Co₃Fe₃Mn(11-20) (R3m), 3.7 Å film
functional: PBEsol
remark: doubtful
work function: 4.23 eV

CuNi₃Ca₂Si₂(11-20) (P3m1), 4.0 Å film
functional: PBEsol
work function: 3.82 eV

Ni4AgAl5 (P4/mmm), (101) surface, 11.3 Å film
functional: r²SCAN
work function: 4.33 eV

fluorite neptunia(110), 9.4 Å film
functional: PBEsol
remark: doubtful
work function: 2.93 eV

Rh₈Ta(100) (I4/mmm), 8.1 Å film
functional: r²SCAN
work function: 4.36 eV

Co₃Rh(0001) (P6₃/mmc), 4.1 Å film
functional: r²SCAN
work function: 4.94 eV

Sc₂Y₃(11-20) (R-3m), 3.4 Å film
functional: r²SCAN
work function: 2.99 eV

PdNbSi(10-10) (P-62m), 9.2 Å film
functional: LDA
remark: doubtful
work function: 4.51 eV

LuNi (Pnma), (010) surface, 6.0 Å film
functional: SOGGA
work function: 3.70 eV

Sn₂Rh₄YCa(11-20) (P-6m2), 8.9 Å film
functional: r²SCAN
work function: 3.94 eV

FeCoPt (Imm2), (100) surface, 3.9 Å film
functional: PBEsol
work function: 4.80 eV

Sn₃InAg(001) (C2/m), 11.6 Å film
functional: r2SCAN+SOC
work function: 4.11 eV

Ni2GaGe2 (Pmmn), (100) surface, 6.0 Å film
functional: HSE06
work function: 4.81 eV

NiSe2 (I41/amd), (001) surface, 9.7 Å film
functional: PBEsol
work function: 4.89 eV

Sc5Al3 (P4/mmm), (110) surface, 11.0 Å film
functional: PBEsol
work function: 3.45 eV

Au2SiTe4, (101) film, about 10 Å thick (on the ordered crystal's own axes), with Se for the outermost Te
functional: HSE06
work function: 5.43 eV